DFT results

Task: estimate the LAK with a full core hole on r2SCAN geometries result for an O atom (of a hydroxyl; neighbours In at 2.10 Å (which has 5 O), In at 2.20 Å (6 O); H at 1.008 Å; 1.01 Å from the defect) at interstitial H (charge +1; as a hydroxyl; nearest metals Zn at 2.5 Å, In at 2.6 Å, In at 2.7 Å, Zn at 2.9 Å and In at 3.1 Å) in amorphous InGaZnO_x (In/Ga/Zn molar ratio 2/1/2) (remark: such values missed their lab check; a learned potential made the glass).
Answer: chemical shift of the O K absorption edge onset vs. the same atom with the defect absent 1.50 eV and O K-edge XAS spectral centroid relative to that of the same atom in the absence of the defect 1.20 eV

Task: estimate the LAK on r2SCAN geometries result for an O atom (bonded to 1 In and 2 Ga; 2.98 Å from the defect) at an O vacancy (charge +2; the missing O was bonded to 2 Ga and 1 Zn; nearest metals Ga at 1.9 Å, Zn at 2.1 Å, Ga at 2.6 Å, Ga at 3.4 Å and Ga at 3.4 Å) in amorphous In-Ga-Zn oxide (In:Ga:Zn = 1:4:1) (remark: such values missed their lab check; a learned potential made the glass; includes a lasting rearrangement of the glass).
Answer: ¹⁷O quadrupole coupling constant (C_Q) 4.50 MHz

Task: estimate the r2SCAN ΔSCF result for a Ga atom (neighbours O at 1.76, 1.76 and 1.79 Å; nearest metal Zn at 2.90 Å; 2.37 Å from the defect) at an O vacancy (charge +2; the missing O was bonded to 2 In and 2 Ga; nearest metals Ga at 2.4 Å, In at 2.5 Å, Ga at 2.6 Å, In at 2.9 Å and In at 3.6 Å) in amorphous InGaZnO_x (In/Ga/Zn molar ratio 2/3/1) (remark: not checked against measurements; a learned potential made the glass; without the cell's charged background, about 0.2 eV higher per unit of positive charge).
Answer: Ga 2p BE shift vs. mean Ga BE of the defect-free film 0.72 eV

Task: estimate the HSE06 result for the H(i)–Zr(Si) center in α-quartz SiO2 (P3_221) (net spin moment: 1 μB for charge 0, 0 μB for charge -1, metastable defect configuration for charge -1) (remark: one charge is never the lowest (negative U)).
Answer: configuration-coordinate difference ΔQ between the q = 0 and q = -1 equilibrium geometries 10.29 amu^½ Å and maximum atomic displacement between charge states 0 and -1 1.36 Å

Task: estimate the r2SCAN result for La_Hf at the (011) twin boundary in monoclinic HfO2 (most stable site, charge -1, one solute atom per 1.13 nm²) (remark: no finite-size charge correction; the two grains differ in potential).
Answer: closest La-O separation at the solute atom 2.29 Å, net Bader charge of the La solute 2.13 e and V_Voronoi of the La solute 13.0 Å³

Task: estimate the rev-vdW-DF2 result for c-C(CH3)(NCH3)N(CH3)Si/Co(0001).
Answer: r(Si–N) within the adsorbate 1.71 Å

Task: estimate the PBEsol result for an isolated Bi adatom on Hf(0001) (remark: the same calculation in r2SCAN+rVV10 missed its lab check on metal adatoms).
Answer: energy of adsorption from the free atom (negative for stable adsorption) -4.288 eV

Task: estimate the ωB97M-V/C-PCM//B3LYP-D4 result for the aqueous cleavage of the Si-B bond of SiF3-BH3⁻ (a cluster model of boron-doped silicon) by HF2⁻ (3 further explicit waters, etchant at 1 mol/L, associative path) (remark: this method missed its lab check; the change with temperature is unreliable; continuum solvation is poor at so high a charge).
Answer: base-10 logarithm of the per-bond Eyring rate in s⁻¹ at 80 °C and an etchant concentration of 1 mol L⁻¹ -6.0

Q: What does PBEsol give for Ru diffusion along the Σ11 (113)[1-10] symmetric tilt grain boundary in fcc Rh (remark: the same calculation in r2SCAN missed its lab check; not relaxed in its magnetic state)?
A: The activation energy for diffusion along [33-2] (including any defect formation energy) is 3.89 eV, the activation energy in the easiest direction minus the bulk value is -1.60 eV and the E_a,gb(min) − E_a,bulk + ΔE_seg is -1.61 eV.

Q: What does DD-r2SCAN give for the N(O)–Mg(Zn) center in ZnGaInO4 (P2/m) (cations ordered, O site, first shell of 2 Ga + 2 Zn with mean distance 2.03 Å, m_tot = 1 μB at q = +2 and 0 μB at q = +1, metastable (not lowest-energy) state at q = +2) (remark: one charge is never the lowest (negative U); the pair isn't bound at some charges; such barriers missed their lab check, and real ones can be far lower)?
A: The classical electron trapping barrier from configuration-coordinate potential energy curves, defect charge +2 before capture is 0.11 eV, the activation barrier for capture of an electron at charge +2, Marcus model is 0.12 eV and the nonradiative hole capture barrier in the Marcus approximation, charge state +1 before capture is 0.00 eV.

Task: estimate the LAK on r2SCAN geometries result for Zn-substituted AlSb (F-43m, 1.56% Zn occupancy on the Al site, 2.7×10²⁰ cm⁻³) (neutral dopants in a periodic supercell, lattice constants fixed at the undoped r2SCAN+rVV10 values, without SOC) (remark: not checked against measurements).
Answer: depth of the Fermi level below the VBM (pristine host, same hole density, compensating jellium) 0.115 eV

Q: What does PBEsol give for a single Mg adatom on Si(111) with one CH3 on each top Si atom (unreacted on the surface) (remark: the same calculation in r2SCAN+rVV10 missed its lab check)?
A: The E_b = E_slab + E_atom − E_slab+atom is 0.05 eV.